First-principles data

[PBEsol] Ra4S3O (space group C2/m, No. 12): formation energy per atom = -1.97 eV atom⁻¹
[r2SCAN] dimagnesium silicate (space group I-42d, No. 122): formation energy per atom = -3.02 eV atom⁻¹; vs experiment: Mg2SiO4 (olivine, Pnma): formation enthalpy -2170.4 kJ/mol (298.15 K)
[MACE-MPA-0 (machine-learned potential)] Ca3GeO5 (space group P-43m, No. 215): formation energy per atom = -2.70 eV atom⁻¹
[rev-vdW-DF2] AsOBr (space group P4/nmm, No. 129): formation energy per atom = -0.90 eV atom⁻¹
[LDA] TeSe3O8 (space group Pm, No. 6) (remark: doubtful: it includes the strain energy of another functional's geometry): formation energy per atom = -0.99 eV atom⁻¹
[N12] ScYTa2O8 (space group P2) (remark: doubtful: it includes the strain energy of another functional's geometry): formation energy per atom = -3.18 eV atom⁻¹
[vdW-DF3-opt2] In4NP3 (space group P3m1, No. 156): formation energy per atom = -0.03 eV atom⁻¹
[PBEsol] GaAlIn3Sb5 (space group Cm, No. 8): formation energy per atom = -0.08 eV atom⁻¹
[BEEF-vdW] SnIn2I4 (space group C2/m, No. 12) (remark: doubtful: it includes the strain energy of another functional's geometry): formation energy per atom = -0.67 eV atom⁻¹
[r2SCAN+SOC] Ir3YB2 (space group P6/mmm, No. 191): formation energy per atom = -0.74 eV atom⁻¹
[r2SCAN+rVV10] ReZrS2Te2 (space group P3m1, No. 156): formation energy per atom = -0.65 eV atom⁻¹
[OFR2] IrRuCaAs2 (space group I-4m2, No. 119): formation energy per atom = -0.63 eV atom⁻¹
[PBEsol] Al2Pt3Ca (space group P6/mmm, No. 191): formation energy per atom = -1.02 eV atom⁻¹
[LDA] ZnHf2C (space group P63/mmc, No. 194) (remark: doubtful: it includes the strain energy of another functional's geometry): formation energy per atom = -0.56 eV atom⁻¹
[HSE06] MgLi2SiSe4 (space group I-4, No. 82): formation energy per atom = -1.11 eV atom⁻¹
[r2SCAN] Al2ZrSi (space group Cmcm, No. 63): formation energy per atom = -0.45 eV atom⁻¹
[r2SCAN+SOC] In3CuIrTi3 (space group P-6, No. 174): formation energy per atom = -0.40 eV atom⁻¹
[GAM] Cd2Ca3Sb4 (space group C2/m, No. 12): formation energy per atom = -0.33 eV atom⁻¹
[r2SCAN+SOC] AlCdF6 (space group R-3, No. 148): formation energy per atom = -2.74 eV atom⁻¹
[r2SCAN] ZrY3N4 (space group Cmmm, No. 65): formation energy per atom = -1.99 eV atom⁻¹
[rVV10] HfZrS2Te2 (space group Cm): formation energy per atom = -1.25 eV atom⁻¹
[HSE06] PdY3Mg3Si2 (space group P-62m, No. 189) (remark: doubtful: it includes the strain energy of another functional's geometry): formation energy per atom = -0.79 eV atom⁻¹
[PBEsol] Fe2Mn4Si3Ge3 (space group Imm2, No. 44): formation energy per atom = -0.25 eV atom⁻¹
[r2SCAN] GaZnTiZr (space group I-4m2, No. 119): formation energy per atom = -0.41 eV atom⁻¹